Computed values

| Formula | Space group | Case | Theory | Bulk modulus B [GPa] |
|---|---|---|---|---|
| Cr4Mo5Nb | P4/mmm, no. 123 | - | PET-OMat-S (machine-learned potential) | 229 |
| Ge4Pd3Sr2Zn | P-4m2, no. 115 | - | PBEsol | 90 |
| IrO6RhSr | P-31c, no. 163 | - | MACE-MPA-0 (machine-learned potential) | 79 |
| AgPd2Zn | P4/mmm | started as P4/mmm | LDA | 179 |
| BaPb2Te3 | P-3m1, no. 164 | - | PET-MAD-S 1.6 (machine-learned potential) | 36 |
| La2HfRh4Si3 | P-4m2 | - | PET-MAD-S 1.6 (machine-learned potential) | 127 |
| AlFe3Nb2 | P4/mmm, no. 123 | - | PET-OMat-S (machine-learned potential) | 183 |
| MnPrSn2Ti | I-4m2, no. 119 | - | MACE-MPA-0 (machine-learned potential) | 68 |
| Cu2GeHgTe4 | Aem2, no. 39 | - | PET-MAD-S 1.6 (machine-learned potential) | 47 |
| ScSeY | P4/nmm, no. 129 | - | r2SCAN | 77 |
| CsCl-type RuV | - | starting from the CsCl-type structure | r2SCAN | 273 |
| GaNbO4 (gallium orthoniobate) | Pnc2, no. 30 | - | PBEsol | 189 |